First-principles data

| compound | space group | theory | magnetic moment [Bohr magnetons per atom] | experiment |
|---|---|---|---|---|
| MnSb | Cmcm, orthorhombic | PW91 | 0.0 | MnSb (NiAs type, P63/mmc): saturation moment per atom 1.76 μB |